Calculated properties

HSE predicts that wurtzite-structure AlN with an overall cation-site Y fraction of 25% and the dopants filling adjacent cation layers along c in turn (fully relaxed Al36Y12N48 supercell) (remark: the cell is held, and may deform if free) has an ε_⊥(0) relative to c at fixed strain of 10.37 and a static dielectric constant along c at fixed strain of 9.92.
r²SCAN+rVV10 gives ytterbium-doped wurtzite AlN (16.7% of cation sites) (unstressed, disorder represented by a single Al40Yb8N48 quasirandom cell) an ε_⊥(0) relative to c at fixed strain of 8.67 and a static dielectric constant along c at fixed strain of 10.84.
GGA-PBEsol predicts that calcium-doped wurtzite ZnO (25% of cation sites) ((0001)-oriented film at -1% biaxial strain, single Zn36Ca12O48 special quasirandom structure) (remark: not checked against measurements) has an ε_⊥(0) relative to c at fixed strain of 8.93 and a static dielectric constant along c at fixed strain of 10.45.
HSE predicts that wurtzite Al0.75Sc0.25N with O on 12.5% of the anion sites and compensating vacancies on 4.17% of the cation sites (stress-free, one quasi-random Al34Sc12N42O6 cell) has an ε_⊥(0) relative to c at fixed strain of 8.56 and a static dielectric constant along c at fixed strain of 11.48.
HSE predicts that lanthanum-doped wurtzite AlN (33.3% of cation sites) (unstressed, disorder represented by a single Al32La16N48 quasirandom cell) has an ε_⊥(0) relative to c at fixed strain of 15.17 and a static dielectric constant along c at fixed strain of 17.49.
r²SCAN+rVV10 gives gadolinium-doped wurtzite AlN (8.33% of cation sites) ((0001)-oriented film at -2% biaxial strain, single Al44Gd4N48 special quasirandom structure) (remark: not checked against measurements) an ε_⊥(0) relative to c at fixed strain of 8.33 and a static dielectric constant along c at fixed strain of 9.88.
HSE gives wurtzite AlN with a B cation site fraction of 25% and every dopant column along c fully occupied (fully relaxed Al36B12N48 supercell) an ε_⊥(0) relative to c at fixed strain of 8.62 and a static dielectric constant along c at fixed strain of 9.70.
LDA gives wurtzite GaN with Gd on 33.3% of the cation sites ((0001) film at 0% biaxial strain, one quasi-random Ga32Gd16N48 cell) (remark: not checked against measurements) an ε_⊥(0) relative to c at fixed strain of 12.24 and a static dielectric constant along c at fixed strain of 15.30.
LDA predicts that oxygen-doped wurtzite AlN (6.25% of the anion sites) with 2.08% compensating cation vacancies ((0001)-oriented film, -1% biaxial strain, Al47N45O3 supercell) (remark: not checked against measurements) has an ε_⊥(0) relative to c at fixed strain of 7.72 and a static dielectric constant along c at fixed strain of 9.37.
HSE gives wurtzite GaN co-doped with Mg (8.33% of cation sites) and Hf (8.33% of cation sites) (unstressed, disorder represented by a single Ga40Mg4Hf4N48 quasirandom cell) (remark: not checked against measurements) an ε_⊥(0) relative to c at fixed strain of 9.60 and a static dielectric constant along c at fixed strain of 11.72.
LDA gives wurtzite AlN with Sc on 20.8% of the cation sites (stress-free, one quasi-random Al38Sc10N48 cell) an ε_⊥(0) relative to c at fixed strain of 9.18 and a static dielectric constant along c at fixed strain of 11.89.
GGA-PBEsol gives wurtzite Al0.67Sc0.33N with Ca on 6.25% of the cation sites and compensating vacancies on 2.08% of the N sites (unstressed, disorder represented by a single Al29Sc16Ca3N47 quasirandom cell) an ε_⊥(0) relative to c at fixed strain of 10.74 and a static dielectric constant along c at fixed strain of 15.05.
HSE predicts that wurtzite AlN with Ca on 16.7% of the cation sites and Zr on 16.7% of the cation sites (stress-free, one quasi-random Al32Ca8Zr8N48 cell) has an ε_⊥(0) relative to c at fixed strain of 10.00 and a static dielectric constant along c at fixed strain of 14.18.
HSE gives wurtzite Al0.83Sc0.17N with Ga on 50% of the cation sites (stress-free, one quasi-random Ga24Al16Sc8N48 cell) an ε_⊥(0) relative to c at fixed strain of 9.29 and a static dielectric constant along c at fixed strain of 11.02.
GGA-PBEsol gives wurtzite AlN with In on 25% of the cation sites, with the dopants filling adjacent basal planes in turn (stress-free, Al36In12N48 cell) an ε_⊥(0) relative to c at fixed strain of 9.56 and a static dielectric constant along c at fixed strain of 10.52.
r²SCAN gives lanthanum-doped wurtzite GaN (16.7% of cation sites) ((0001)-oriented film at +3% biaxial strain, single Ga40La8N48 special quasirandom structure) (remark: not checked against measurements) an ε_⊥(0) relative to c at fixed strain of 14.03 and a static dielectric constant along c at fixed strain of 14.98.